{"compound": "first transition state (TS1) along the pathway by which HF breaks the Mo–O bond of MoO2(OH)-OMoO2OH (a cluster representing MoO3) in water", "system": "6 further explicit waters, etchant at 1 mol/L, a path on which the metal first binds the new group; at this point: Mo-F forms and H transfer", "method": "B3LYP-D4/C-PCM", "internuclear distance of the scissile Mo–O bond to the leaving group [Å]": 1.865, "magnitude of the unstable-mode frequency [cm^-1]": 69, "forming Mo–F bond distance [Å]": 2.675, "bond angle between the attacking and departing groups [degrees]": 73}
{"compound": "reactant complex of the gas-phase protolysis MoO2(acac)2 + HCl → MoO2(acac)Cl + Hacac", "system": "singlet; Hacac: acetylacetone (enol), acac: acetylacetonate", "method": "ωB97X-D3(BJ)", "Mo–O distance (bond broken in the reaction) [Å]": 1.98, "molybdenum-oxygen bond order from Mayer analysis for the bond that the reaction breaks": 1.05, "H–Cl distance (bond broken in the reaction) [Å]": 1.30, "hydrogen-chlorine bond order from Mayer analysis for the bond that the reaction breaks": 0.92, "r_Mo–Cl (bond formed during the reaction) [Å]": 4.19, "Mayer bond order of the Mo–Cl bond formed in the reaction": 0.03}
{"compound": "gas-phase reaction Mo(N(CH3)2)4 + Si(OH)(NH2)3 → Mo(OSi(NH2)3)(N(CH3)2)3 + HN(CH3)2", "system": "second reactant: a molecular model of a silanol on nitride; surface modeled: silicon nitride", "method": "ωB97X-D3(BJ)", "remark": "the new group bends back onto the metal, which a surface may not allow", "new Mo–O bond length in the first product [Å]": 1.98, "Mo-O Mayer BO (bond formed, product 1)": 0.66, "Hirshfeld charge q(Mo) in the first product [e]": 0.70}